First-principles data

HfSiO4 (I4_1/amd), C incorporated on the Si sublattice; r2SCAN with HSE06 band edges (remark: a further charge may be stable); highest stable charge 0.00 e; lowest stable charge -2 e
rutile TiO2 (P42/mnm), Ga on Ti's site; DD-RSH-CAM (remark: this method missed its lab check); highest stable charge 1 e; lowest stable charge -1 e